Computed values

## rhodium in place of an niobium atom in amorphous NbN, averaged over the different sites
RPBE on r2SCAN geometries results
remark: not checked against measurements; a learned potential made the glass; sites were chosen for an easy hop of the host's atom
attractive interaction energy with a neighbouring Nb vacancy (negative if repulsive): -0.13 eV

## ruthenium in place of an niobium atom in amorphous NbN, averaged over the different sites
PBEsol on r2SCAN geometries results
remark: not checked against measurements; a learned potential made the glass; sites were chosen for an easy hop of the host's atom
attractive interaction energy with a neighbouring Nb vacancy (negative if repulsive): -0.06 eV

## Ag on Nb's site in amorphous NbN, mean over sites
RPBE on r2SCAN geometries results
remark: not checked against measurements; a learned potential made the glass; some hops differ from the host atom's; sites were chosen for an easy hop of the host's atom
attractive interaction energy with a neighbouring Nb vacancy (negative if repulsive): 0.36 eV

## W on Nb's site in amorphous Ni60Nb40, mean over sites
r²SCAN results
remark: not checked against measurements; a learned potential made the glass; only 2 sites gave a value; sites were chosen for an easy hop of the host's atom
attractive interaction energy with a neighbouring Nb vacancy (negative if repulsive): -0.13 eV
E$_m$ (hop into adjacent Nb vacancy): 1.27 eV